Computed values

ωB97M-V/SMD//B3LYP-D4 gives OH⁻ attack, with N(CH<sub>3</sub>)<sub>4</sub>⁺, on the Si-Si bond of SiH<sub>2</sub>-Si in water, at an edge site of a ten-atom Si cluster capped with H that models a Si(100) surface (1 M pre-complexed etchant, +3 explicit H2O, associative route) (remark: this method missed its lab check) an electronic energy of the reactant complex relative to the separated reactants of -32.0 kJ/mol, an electronic energy of the first transition state relative to the separated reactants (Si-O forms) of -29.9 kJ/mol, an electronic energy of the first intermediate relative to the separated reactants (adduct) of -61.8 kJ/mol, an electronic energy of the second intermediate relative to the separated reactants (with the bond broken and a new group on the center) of -65.4 kJ/mol, an electronic energy of the third transition state relative to the separated reactants (H transfer) of -39.0 kJ/mol and an electronic energy of the product complex relative to the separated reactants of -118.0 kJ/mol.

ωB97M-V/SMD//B3LYP-D4 predicts that the aqueous cleavage of the Si-As bond of SiH2(OH)-AsH2 (a cluster model of arsenic-doped silicon) by water (helped by H3PO4) (3 extra explicit H2O, [etchant] = 1 M, direct route, no adduct) (remark: this method missed its lab check) has an electronic energy of the reactant complex relative to the separated reactants of -34.2 kJ/mol, an electronic energy of the first transition state relative to the separated reactants (H transfer) of 33.4 kJ/mol, an electronic energy of the intermediate relative to the separated reactants (with the bond whole) of 16.6 kJ/mol, an electronic energy of the second transition state relative to the separated reactants (Si-O forms, Si-As breaks and H transfer) of 22.5 kJ/mol and an electronic energy of the product complex relative to the separated reactants of -96.6 kJ/mol.